At the LDA level, neutral antisite aluminum on the chromium sublattice (site 1 of 4) in Zr3Cr8Al (space group P3m1) (36-atom cell) shows an electronic density of states near the Fermi level (within about 0.4 eV) of 1.057 states/eV per atom.
At the PBEsol level, Mn substituting for Fe (next to 4 Co and 4 Fe) in Fe2CoGe (space group F-43m) (1 in 16) shows an electronic density of states near the Fermi level (within about 0.4 eV) of 0.645 states/eV per atom, a spin polarisation near the Fermi level of 9.77 %, a net spin magnetic moment per cell of 39.23 μ_B and a largest on-site spin moment of 2.734 μ_B.
At the HSE06 level, LaYCd6 (space group P4/mmm) shows an electronic density of states near the Fermi level (within about 0.4 eV) of 0.324 states/eV per atom, an isotropic shear modulus μ (Hill approximation) of 26.94 GPa, a Hill Young's modulus EH of 69.85 GPa, an elastic modulus C11 of 99.28 GPa, an elastic modulus C12 of 29.22 GPa and an elastic modulus C13 of 44.90 GPa.
According to HSE12, substitutional zinc on the copper site in Ca3Cu2 (space group P4/mbm) (1 in 12) has an electronic density of states near the Fermi level (within about 0.4 eV) of 0.535 states/eV per atom.
According to PBEsol, a neutral vacancy on the gold sublattice in La2AuAl7 (space group P4mm) (40-atom cell) has an electronic density of states near the Fermi level (within about 0.4 eV) of 0.387 states/eV per atom.
At the rev-vdW-DF2 level, Hf2Ti2GeSi7 (space group C2) shows an electronic density of states near the Fermi level (within about 0.4 eV) of 0.339 states/eV per atom.
According to PBEsol, MoCr4Pt (space group F-43m) has an electronic density of states near the Fermi level (within about 0.4 eV) of 0.936 states/eV per atom.
At the N12 level, NbVSi (space group Pnma) shows an electronic density of states near the Fermi level (within about 0.4 eV) of 0.500 states/eV per atom.
At the r²SCAN+SOC level, a neutral vacancy on the hafnium sublattice (site 2 of 2) in CaScHf2N4 (space group Imma) (32-atom cell) shows an electronic density of states near the Fermi level (within about 0.4 eV) of 0.095 states/eV per atom.
According to PBEsol, substitutional carbon on the nitrogen site in Zr2TiMo3N6 (space group P312) (1 in 18) has an electronic density of states near the Fermi level (within about 0.4 eV) of 0.333 states/eV per atom.
At the HSEsol level, a neutral Pd vacancy in ZrIr2Pd (space group P4/mmm) (32-atom cell) shows an electronic density of states near the Fermi level (within about 0.4 eV) of 0.553 states/eV per atom.
At the rSCAN level, Ti2B (space group C2/m) shows an electronic density of states near the Fermi level (within about 0.4 eV) of 0.707 states/eV per atom.
According to r2SCAN, a neutral carbon interstitial in AuSn3Te4 (space group R3m) (32-atom cell) has an electronic density of states near the Fermi level (within about 0.4 eV) of 0.385 states/eV per atom.
According to r2SCAN, Ni substituting for Pt (next to 2 Ag and 10 Pt) in Pt13Ag3 (space group P-6m2) (1 in 26) has an electronic density of states near the Fermi level (within about 0.4 eV) of 0.979 states/eV per atom, a spin polarisation near the Fermi level of -3.09 % and a largest on-site spin moment of 1.159 μ_B.
According to HSE06, ordered PtSe0.25S0.75 (space group Pm-3m) has an electronic density of states near the Fermi level (within about 0.4 eV) of 0.360 states/eV per atom.
According to rev-vdW-DF2, neutral antisite rhodium on the platinum sublattice (4-fold site) in Ca2RhPt3Sn4 (space group P-4m2) (30-atom cell) has an electronic density of states near the Fermi level (within about 0.4 eV) of 0.450 states/eV per atom.